At the v2-sregTM level, the (110) surface of SrMg3La2 (P4/mmm) (8.4 Å film) shows an electron work function of 3.21 eV. At the MS-PBEl level, a Ti2NbIn(110) slab (Fm-3m, No. 225) (6.9 Å thick) shows an electron work function of 4.24 eV. At the HSE06 hybrid DFT level, a BaPt3(11-20) slab (R-3m, No. 166) (9.1 Å thick) shows an electron work function of 3.64 eV. At the AM05 level, As substituting for Te (next to 3 Sb) in a sheet of ScSbSe2Te (1 in every 6 substituted) (remark: doubtful) shows an electron work function of 4.95 eV. At the TASK level, a SrIr2Si2(100) slab (I4/mmm, No. 139) (4.1 Å thick) shows an electron work function of 3.70 eV. According to optB88-vdW, a (110)-oriented film of MgAgBi (~12 Å thick, outermost Ag replaced by Hg) has an electron work function of 3.91 eV. According to DFT (PBEsol), a RhCu(101) slab (I4_1/amd, No. 141) (9.9 Å thick) has an electron work function of 4.95 eV. At the r2SCAN meta-GGA level, a Ca3Cu2Al7(100) slab (C2/m, No. 12) (4.5 Å thick) shows an electron work function of 3.69 eV. At the r2SCAN meta-GGA level, a CuAl11(100) slab (C2/m, No. 12) (7.2 Å thick) shows an electron work function of 3.89 eV. According to HISS, a SrMnZrN3(001) slab (P2_1/m, No. 11) (14.6 Å thick) (remark: doubtful: this k-mesh is coarse for a metal) has an electron work function of 2.99 eV. At the r2SCAN meta-GGA level, a Nb4AlGeC2(11-20) slab (P-6m2, No. 187) (7.9 Å thick) shows an electron work function of 3.80 eV. At the r2SCAN+SOC level, the (100) surface of Ru5Pt4 (I4/mmm) (8.1 Å film) shows an electron work function of 4.63 eV. According to HSE06 hybrid DFT, the (100) surface of Sc6RuCo (I4/mmm) (8.9 Å film) (remark: doubtful) has an electron work function of 3.35 eV. At the r2SCAN meta-GGA level, an Y2ZnAl(110) slab (Fm-3m, No. 225) (5.0 Å thick) shows an electron work function of 3.39 eV. At the r2SCAN meta-GGA level, a La3In2Ge(10-10) slab (P-3m1, No. 164) (4.7 Å thick) shows an electron work function of 3.21 eV. According to HSE06 hybrid DFT, a V5Mo4(110) slab (I4/mmm, No. 139) (6.4 Å thick) has an electron work function of 4.84 eV. At the WC level, the (110) surface of Fe3CoPt4 (P4/mmm) (3.8 Å film) shows an electron work function of 4.83 eV. At the DFT (PBEsol) level, a (11-20)-oriented film of WTi2VC4 (approximately 8 Å thick) shows an electron work function of 4.17 eV. At the r2SCAN meta-GGA level, a CaPtZn3(110) slab (Cmcm, No. 63) (5.1 Å thick) shows an electron work function of 3.92 eV. According to r2SCAN meta-GGA, a MnFeB2(010) slab (Amm2, No. 38) (4.3 Å thick) has an electron work function of 4.41 eV. According to DFT (PBEsol), a Ca3Ga4Al2(010) slab (C2/m, No. 12) (8.8 Å thick) has an electron work function of 3.90 eV. At the HSE06 hybrid DFT level, a HfAuZn4(11-20) slab (P6/mmm, No. 191) (6.4 Å thick) shows an electron work function of 4.47 eV. According to r2SCAN+SOC, a La2GaTe(11-20) slab (R-3m, No. 166) (8.6 Å thick) has an electron work function of 2.49 eV. According to HSE06 hybrid DFT, a (100)-oriented film of Hf2Te (~8 Å thick, outermost Hf replaced by Ti) (remark: doubtful) has an electron work function of 3.65 eV. At the r2SCAN meta-GGA level, a (110)-oriented film of Ti2MoMn3 (~8 Å thick, outermost Mn replaced by Re) shows an electron work function of 4.99 eV. At the r2SCAN+SOC level, the (100) surface of Zr3W3N4 (C2) (15.7 Å film) shows an electron work function of 3.32 eV. At the DFT (PBEsol) level, a La2CuSi(11-20) slab (R3m, No. 160) (6.3 Å thick) shows an electron work function of 3.13 eV. At the HSE06 hybrid DFT level, a CoNi3(11-20) slab (P-6m2, No. 187) (3.7 Å thick) (remark: doubtful: the cells may be in different spin or electronic states, so their differences needn't come from the stated change) shows an electron work function of 4.23 eV. At the BLYP level, a Nb2CSb(11-20) slab (R-3m, No. 166) (8.2 Å thick) shows an electron work function of 3.52 eV. According to r2SCAN meta-GGA, the (010) surface of SrRh2Bi2 (P21/m) (9.5 Å film) (remark: doubtful: the cells may differ in a second way, such as a distortion that only some of them made, so their differences needn't come from the stated change) has an electron work function of 3.83 eV. According to r2SCAN meta-GGA, a Ti2TaAl3(010) slab (Cmmm, No. 65) (17.8 Å thick) has an electron work function of 3.99 eV. According to r2SCAN meta-GGA, a TaRhCoZn(100) slab (I-4m2, No. 119) (4.0 Å thick) has an electron work function of 4.70 eV.